r²SCAN predicts that the (100) surface plane of orthorhombic NbNiAs (space group Pnma, orthorhombic) (thickness t = 6.2 Å) has a surface energy of 2.28 J/m².
r2SCAN+D3(BJ)-ATM gives the (100) surface of CdHg2Se2Te (space group Cmc21) (6.6 Å film) (remark: doubtful: it includes the strain energy of another functional's geometry) a surface energy of 0.24 J/m².